Simulation summary

crystal  space group  system  theory  electron affinity [eV]
BaPdF4 (112)  I4/mcm  F-terminated, with 2 F beneath, from the bulk band edges  DFT (r2SCAN)  4.58
MgZn2BeO4 (110)  I-42m  O-terminated, with 2 Zn beneath, from the bulk band edges  DFT (r2SCAN)  3.59